First-principles data

Calculations on tetragonal AuGaGeSe4 in I-4 with r²SCAN yield a shear modulus (Hill average) of 21.14 GPa, a Young's modulus (Hill average) of 54.02 GPa, an elastic constant C11 of 58.16 GPa, an elastic constant C12 of 26.83 GPa and an elastic constant C13 of 33.39 GPa.
Calculations on Rh5GaAs in P4/mmm with PET-OMat-S (machine-learned potential) yield a shear modulus (Hill average) of 74.28 GPa, a Young's modulus (Hill average) of 197.8 GPa, an elastic constant C11 of 280.7 GPa, an elastic constant C12 of 133.1 GPa, an elastic constant C13 of 169.1 GPa and an elastic constant C33 of 253.2 GPa.
Calculations on tetragonal AuGaS2 in P4_2/m (in the AuAlS2 lattice) with PET-OMat-S (machine-learned potential) yield a shear modulus (Hill average) of 6.07 GPa, a Young's modulus (Hill average) of 15.08 GPa, an elastic constant C11 of 16.32 GPa, an elastic constant C12 of -2.51 GPa, an elastic constant C13 of 7.75 GPa and an elastic constant C33 of 54.04 GPa.
With MACE-MPA-0 (machine-learned potential), we obtain for cubic Na2ScRuO6 in Fm-3m a shear modulus (Hill average) of 50.20 GPa, a Young's modulus (Hill average) of 132.7 GPa, an elastic constant C11 of 256.2 GPa, an elastic constant C12 of 58.16 GPa, an elastic constant C44 of 30.68 GPa and a Poisson's ratio (Hill average) of 0.322.
Calculations on monoclinic TiWAl6 in C2/m with MACE-MPA-0 (machine-learned potential) yield a shear modulus (Hill average) of 95.07 GPa, a Young's modulus (Hill average) of 234.8 GPa, a Poisson's ratio (Hill average) of 0.235, a longitudinal speed of sound in a polycrystal of 7.074 km/s, a transverse speed of sound in a polycrystal of 4.163 km/s and an elastic Debye temperature of 558.3 K.
Calculations on MnPt7 in R-3m with PET-OMat-S (machine-learned potential) yield a shear modulus (Hill average) of 57.62 GPa, a Young's modulus (Hill average) of 157.6 GPa, a highest zone-centre vibration of the computed cell of 189.2 cm⁻¹, a Poisson's ratio (Hill average) of 0.367, a longitudinal speed of sound in a polycrystal of 3.795 km/s and a transverse speed of sound in a polycrystal of 1.737 km/s.
Calculations on monoclinic Ge2Sn7C3 in Cm with PET-MAD-S 1.6 (machine-learned potential) yield a shear modulus (Hill average) of 14.67 GPa, a Young's modulus (Hill average) of 40.09 GPa, a Poisson's ratio (Hill average) of 0.366, a longitudinal speed of sound in a polycrystal of 3.313 km/s, a transverse speed of sound in a polycrystal of 1.521 km/s and an elastic Debye temperature of 181.9 K.
Calculations on ZnPtF6 in P-31c with r²SCAN yield a shear modulus (Hill average) of 27.99 GPa, a Young's modulus (Hill average) of 71.16 GPa, an elastic constant C11 of 72.28 GPa, an elastic constant C12 of 30.31 GPa and an elastic constant C13 of 43.45 GPa.
With MACE-MPA-0 (machine-learned potential), we obtain for tetragonal Ba4WSnO8 in P4/mmm a shear modulus (Hill average) of 48.27 GPa, a Young's modulus (Hill average) of 123.2 GPa, an elastic constant C11 of 159.0 GPa, an elastic constant C12 of 45.23 GPa, an elastic constant C13 of 63.53 GPa and an elastic constant C33 of 165.6 GPa.
Calculations on cubic RbCdCl3 (rubidium cadmium chloride) in Pm-3m (in the RbMnCl3 lattice) with MACE-MPA-0 (machine-learned potential) yield a shear modulus (Hill average) of 17.44 GPa, a Young's modulus (Hill average) of 46.92 GPa, an elastic constant C11 of 90.00 GPa, an elastic constant C12 of 30.89 GPa, an elastic constant C44 of 12.07 GPa and a Poisson's ratio (Hill average) of 0.345.
With PET-OMat-S (machine-learned potential), we obtain for rhombohedral Mg4Pt2PdZn in R-3m a shear modulus (Hill average) of 29.05 GPa, a Young's modulus (Hill average) of 78.94 GPa, an elastic constant C11 of 159.2 GPa, an elastic constant C12 of 71.49 GPa, an elastic constant C13 of 49.36 GPa and an elastic constant C33 of 180.5 GPa.
Calculations on NiSnPd3Al in P-6m2 with PET-OMat-S (machine-learned potential) yield a shear modulus (Hill average) of 28.93 GPa, a Young's modulus (Hill average) of 81.49 GPa, an elastic constant C11 of 232.1 GPa, an elastic constant C12 of 149.6 GPa, an elastic constant C13 of 87.16 GPa and an elastic constant C33 of 228.4 GPa.
Calculations on tetragonal CrRh6Ag in P4/mmm with SevenNet-l3i5 (machine-learned potential) yield a shear modulus (Hill average) of 71.07 GPa, a Young's modulus (Hill average) of 195.4 GPa, an elastic constant C11 of 319.2 GPa, an elastic constant C12 of 237.7 GPa, an elastic constant C13 of 227.9 GPa and an elastic constant C33 of 311.7 GPa.
Calculations on tetragonal ZrV5Cr2 in I4/mmm with GGA-PBEsol (remark: doubtful) yield a shear modulus (Hill average) of 18.68 GPa and a Poisson's ratio (Hill average) of 0.451.
With SevenNet-l3i5 (machine-learned potential), we obtain for ZrVS2 in Pmma a shear modulus (Hill average) of 53.06 GPa, a Young's modulus (Hill average) of 142.5 GPa, a Poisson's ratio (Hill average) of 0.343, a longitudinal speed of sound in a polycrystal of 6.400 km/s, a transverse speed of sound in a polycrystal of 3.129 km/s and an elastic Debye temperature of 417.0 K.
With PET-MAD-S 1.6 (machine-learned potential), we obtain for rhombohedral Pt4Cu3 in R3 a shear modulus (Hill average) of 47.03 GPa, a Young's modulus (Hill average) of 130.5 GPa, an elastic constant C11 of 267.4 GPa, an elastic constant C12 of 164.0 GPa, an elastic constant C13 of 152.6 GPa and an elastic constant C33 of 273.9 GPa.
With MACE-MPA-0 (machine-learned potential), we obtain for tetragonal ZrTaFe2Ir2Ga2 in P-4m2 a shear modulus (Hill average) of 66.01 GPa, a Young's modulus (Hill average) of 178.3 GPa, an elastic constant C11 of 314.3 GPa, an elastic constant C12 of 112.6 GPa, an elastic constant C13 of 176.7 GPa and an elastic constant C33 of 227.8 GPa.
With PET-OMat-S (machine-learned potential), we obtain for tetragonal Co4Ga3Sn in P4/mmm a shear modulus (Hill average) of 47.08 GPa, a Young's modulus (Hill average) of 128.1 GPa, an elastic constant C11 of 199.4 GPa, an elastic constant C12 of 120.3 GPa, an elastic constant C13 of 132.2 GPa and an elastic constant C33 of 213.6 GPa.
With PET-OMat-S (machine-learned potential), we obtain for orthorhombic ScAgZn6 in Cmmm (Cmmm site ordering) a shear modulus (Hill average) of 21.50 GPa, a Young's modulus (Hill average) of 58.61 GPa, a highest zone-centre vibration of the computed cell of 245.7 cm⁻¹, an energy relative to the P4/mmm order of 41.30 meV/atom, a Poisson's ratio (Hill average) of 0.363 and a longitudinal speed of sound in a polycrystal of 3.812 km/s.
Calculations on NaLi2LaBi2 in P-3m1 with PET-OMAD-S (machine-learned potential) yield a shear modulus (Hill average) of 22.13 GPa, a Young's modulus (Hill average) of 54.07 GPa, an elastic constant C11 of 67.51 GPa, an elastic constant C12 of 15.83 GPa, an elastic constant C13 of 18.96 GPa and an elastic constant C33 of 50.61 GPa.
Calculations on trigonal MgNb2O6 (magnesium niobate) in P-31m with SevenNet-l3i5 (machine-learned potential) yield a shear modulus (Hill average) of 55.19 GPa, a Young's modulus (Hill average) of 142.8 GPa, an elastic constant C11 of 258.8 GPa, an elastic constant C12 of 124.5 GPa, an elastic constant C13 of 56.49 GPa and an elastic constant C33 of 134.0 GPa.
Calculations on tetragonal FeCu8 in I4/mmm with EAM (force field) yield a shear modulus (Hill average) of 44.25 GPa, a Young's modulus (Hill average) of 119.8 GPa, an elastic constant C11 of 217.8 GPa, an elastic constant C12 of 68.67 GPa, an elastic constant C13 of 123.1 GPa and an elastic constant C33 of 164.4 GPa.
Calculations on triclinic Na2CuAsO4 in P1 with MACE-MPA-0 (machine-learned potential) (remark: doubtful) yield a shear modulus (Hill average) of 19.38 GPa, a Young's modulus (Hill average) of 52.79 GPa, a Poisson's ratio (Hill average) of 0.362, a longitudinal speed of sound in a polycrystal of 4.958 km/s, a transverse speed of sound in a polycrystal of 2.307 km/s and an elastic Debye temperature of 319.7 K.
With GGA-PBEsol, we obtain for BeFeSi in I4mm a shear modulus (Hill average) of 177.5 GPa, a Young's modulus (Hill average) of 416.7 GPa, an elastic constant C11 of 376.4 GPa, an elastic constant C12 of 126.7 GPa and an elastic constant C13 of 113.5 GPa.
With SevenNet-l3i5 (machine-learned potential), we obtain for orthorhombic CoPt3 in Pmmn a shear modulus (Hill average) of 77.89 GPa, a Young's modulus (Hill average) of 211.4 GPa, a Poisson's ratio (Hill average) of 0.357, a longitudinal speed of sound in a polycrystal of 4.388 km/s, a transverse speed of sound in a polycrystal of 2.069 km/s and an elastic Debye temperature of 283.0 K.
With PET-OMat-S (machine-learned potential), we obtain for tetragonal Ba2CoAuN in P4/mmm a shear modulus (Hill average) of 26.99 GPa, a Young's modulus (Hill average) of 70.68 GPa, an elastic constant C11 of 103.3 GPa, an elastic constant C12 of 30.59 GPa, an elastic constant C13 of 23.93 GPa and an elastic constant C33 of 217.0 GPa.
Calculations on orthorhombic Ta5VPtSb in Pmm2 with SevenNet-l3i5 (machine-learned potential) yield a shear modulus (Hill average) of 55.06 GPa, a Young's modulus (Hill average) of 150.9 GPa, a Poisson's ratio (Hill average) of 0.370, a longitudinal speed of sound in a polycrystal of 4.219 km/s, a transverse speed of sound in a polycrystal of 1.916 km/s and an elastic Debye temperature of 247.2 K.
Calculations on monoclinic Co2Pt2Ni3 in Cm with EAM (force field) yield a shear modulus (Hill average) of 59.55 GPa, a Young's modulus (Hill average) of 162.7 GPa, a Poisson's ratio (Hill average) of 0.366, a longitudinal speed of sound in a polycrystal of 4.517 km/s, a transverse speed of sound in a polycrystal of 2.078 km/s and an elastic Debye temperature of 306.5 K.
With SevenNet-0 (machine-learned potential), we obtain for YScO4 in Cm a shear modulus (Hill average) of 40.28 GPa, a Young's modulus (Hill average) of 108.4 GPa, a Poisson's ratio (Hill average) of 0.346, a longitudinal speed of sound in a polycrystal of 6.139 km/s, a transverse speed of sound in a polycrystal of 2.979 km/s and an elastic Debye temperature of 434.6 K.
Calculations on HfZr3Si8 in P-1 with PET-MAD-S 1.6 (machine-learned potential) yield a shear modulus (Hill average) of 93.64 GPa, a Young's modulus (Hill average) of 224.7 GPa, a highest zone-centre vibration of the computed cell of 445.2 cm⁻¹, an energy relative to the Cm order of 0.044 meV/atom, a Poisson's ratio (Hill average) of 0.200 and a longitudinal speed of sound in a polycrystal of 6.646 km/s.
Calculations on tetragonal SrMnAs in P4/nmm (P = 4.5 GPa) with PET-OMat-S (machine-learned potential) yield a shear modulus (Hill average) of 36.80 GPa, a Young's modulus (Hill average) of 92.03 GPa, an elastic constant C11 of 130.0 GPa, an elastic constant C12 of 52.79 GPa, an elastic constant C13 of 45.83 GPa and an elastic constant C33 of 58.05 GPa.
Calculations on CdCu3S3Se in Pmm2 with PET-OMAD-S (machine-learned potential) yield a shear modulus (Hill average) of 15.47 GPa, a Young's modulus (Hill average) of 43.59 GPa, a Poisson's ratio (Hill average) of 0.409, a longitudinal speed of sound in a polycrystal of 4.415 km/s, a transverse speed of sound in a polycrystal of 1.734 km/s and an elastic Debye temperature of 218.2 K.